N on O's site in amorphous InGaZnO4 of low density (4.75 g/cm³) (at an O site originally bonded to Ga at 1.84 Å, Ga at 2.02 Å, In at 2.25 Å, Zn at 2.35 Å) was studied in DD-PBE0 (remark: a learned potential made the glass; not checked against measurements, and a related check on crystals missed; a single hole may be bound too weakly; one site in one model), where its donor ionization energy (+/0) equals 1.51 eV, its (0/-) thermodynamic transition level below the conduction band edge equals 1.53 eV, its (+/0) thermodynamic transition level above the valence band edge equals 2.59 eV and its acceptor ionization energy (0/-) equals 2.57 eV.